Calculated properties

| Formula | Symmetry | Case | Theory | Remark | Result |
|---|---|---|---|---|---|
| ordered Hf0.5Zr0.5O2 | Pc, monoclinic | defect pair of a scandium dopant on a hafnium site and a lanthanum dopant on a zirconium site, polar orthorhombic phase, Hf and Zr in alternate (001) planes, charge 0, atom: O with 1 O at 1.49 Å, 1 Sc at 2.14 Å, 1 Zr at 2.15 Å and 1 La at 2.55 Å, 2.1 Å from the defect | r²SCAN ΔSCF | such values missed their lab check | initial-state contribution to the O 1s core-level shift relative to the same site in the perfect crystal 2.96 eV |
| OH-terminated m-ZrO2(-111) (4.5 bridging OH nm⁻²) | - | surface O atom (bonded to 2 Zr, and to O of the adsorbate; 0.3 Å below the adsorbate-free surface's top heavy atom) beside adsorbed atomic O, coverage 0.75 × 10¹⁴ cm⁻² | r²SCAN ΔSCF on r²SCAN+rVV10 geometries | its lab check passed, but had no case like this; a bond of the surface opens | ΔBE_initial(O 1s) vs. substrate peak 1.75 eV |
| hydroxyl-terminated wurtzite ZnO(0001) with bridging OH at a surface density of 5.6 nm⁻² | - | O atom (in HO2; bonded to H and O, and to Zn of the surface; donating an H bond to O) of the adsorbed product of the step OH* + H2O2 → OOH* + H2O, coverage 0.92 × 10¹⁴ cm⁻² | r²SCAN ΔSCF on r²SCAN+rVV10 geometries | the slab has an unscreened polarization field; the slab's own field lowers the top's lines by roughly 0.2 eV against the substrate's; the product may have lower forms | ΔBE_initial(O 1s) vs. substrate peak 1.60 eV |
| α-cristobalite SiO2(101) with 4.9 Q³ silanols/nm² | - | O atom (in C4H10GaO3; bonded to C and O) of the adsorbed product of the step O-GaEt2* + O3 → O-GaEt(CH2CH2-OOOH)* (earlier: GaEt3 binds at O-H and loses Et as C2H6), coverage 0.61 × 10¹⁴ cm⁻² | r²SCAN ΔSCF on r²SCAN+rVV10 geometries | its lab check passed, but had no case like this; the product may have lower forms | ΔBE_initial(O 1s) vs. substrate peak 1.32 eV |
| rutile TiO2 | - | silver dopant on a titanium site, charge +1, atom: O with 2 Ti at 1.95 to 2.01 Å and 1 Ag at 2.00 Å, 2.0 Å from the defect | r²SCAN ΔSCF | such values missed their lab check; metastable, as the same atoms form a lower defect | initial-state contribution to the O 1s core-level shift relative to the perfect crystal 0.63 eV |
| ZrO2/SiO2 on Si(001) | - | O atom (bonded to 2 Si at 1.65 to 1.66 Å with an angle of 142°; 3.0 Å from the defect's centre; 0.1 Å into the Si from the Si/SiO2 interface at the channel's upper face) at interstitial H (charge 0; spin moment 1 μB; 1.3 Å into the amorphous SiO2 from the Si/SiO2 interface at the channel's upper face) in a stack | PBEsol ΔSCF on HSE06 geometries | atoms' shifts narrowly missed their lab check; one small model of the interface | contribution of initial-state effects to the oxygen 1s XPS shift compared with the same atom without the defect 0.02 eV; contribution of final-state screening to the oxygen 1s XPS shift compared with the same atom without the defect -0.04 eV |
| monoclinic HfO2 | P21/c | Mg on Hf's site next to interstitial Cu, charge +1, atom: O with 1 Cu at 1.82 Å, 2 Hf at 2.16 to 2.23 Å and 1 Mg at 2.24 Å, 1.8 Å from the defect | r²SCAN ΔSCF | such values missed their lab check | initial-state contribution to the O 1s core-level shift relative to the same site in the perfect crystal 1.23 eV |
| hydroxylated (0001) surface of hexagonal La2O3 with 10.0 OH groups per nm² | - | surface O atom (bonded to 2 La, and to Zr of the adsorbate; 0.3 Å below the adsorbate-free surface's top heavy atom) beside the adsorbed product of the step O-H* + Zr(NMe2)4 → O-Zr(NMe2)3* + HNMe2, coverage 0.83 × 10¹⁴ cm⁻² | r²SCAN ΔSCF on r²SCAN+rVV10 geometries | its lab check passed, but had no case like this; one of several forms of this termination; the surface is metastable, as it has a lower form; the substrate's O line converged slowly; the product may have lower forms | ΔBE_initial(O 1s) vs. substrate peak 0.06 eV |
| Al2O3 on InP(001) with In termination | - | O atom (bonded to 2 Al at 1.76 Å and 1 In at 2.15 Å; 4.3 Å from the defect's centre; 1.3 Å into the amorphous Al2O3 from the interface) at an In dangling bond (backed by two P and one O) (charge 0; spin moment 1 μB; 0.4 Å into the InP from the interface) in a stack | PBEsol ΔSCF on HSE06 geometries | atoms' shifts narrowly missed their lab check; one small model of the interface | contribution of initial-state effects to the oxygen 1s XPS shift compared with the same atom without the defect 0.07 eV; contribution of final-state screening to the oxygen 1s XPS shift compared with the same atom without the defect -0.04 eV |
| Al2O3 on GaAs(001) with Ga termination | - | O atom (bonded to 1 Al at 1.81 Å and 2 Ga at 1.91 Å; 1.9 Å from the defect's centre; 0.3 Å into the amorphous Al2O3 from the interface) at a Ga dangling bond (backed by two As and one O) (charge 0; spin moment 1 μB; 0.5 Å into the GaAs from the interface) in a stack | PBEsol ΔSCF on HSE06 geometries | atoms' shifts narrowly missed their lab check; one small model of the interface | O 1s ΔBE (initial-state part, ref. mean BE inside a-Al2O3 without the defect) 0.08 eV; core-hole screening part of the oxygen 1s XPS peak shift from the mean position inside the defect-free amorphous Al2O3 layer -1.29 eV |